Calculated properties

With HSE06, we obtain for As2O3 (space group Fdd2) a calculated energy band gap of 4.6 eV. Experiment gives As2O3 (phase not stated) a band gap of 4.0 eV (approximate value).
With PBE, we obtain for Mg₆SiSb₂Te (space group P2₁) a density of 3.18 g/cm^3, an energy relative to the most stable decomposition products of 40 meV atom⁻¹ and a cohesive energy of 2.51 eV atom⁻¹.